Calculated properties

Calculations on MgMnF6 (Fm-3m) (spins parallel) with HSE yield a calculated band gap Eg of 4.84 eV.

With r²SCAN, we obtain for inverse Heusler Mn2CoAl (F-43m) a calculated band gap Eg of 0.00 eV.

With GGA-PBEsol, we obtain for Ga4NiCo2Y (R-3m) (-1.5% uniaxial strain along [0001], other dimensions held) a calculated band gap Eg of 0.00 eV.

Calculations on NiRu2Mo (P4/mmm) with LAK yield a calculated band gap Eg of 0.00 eV.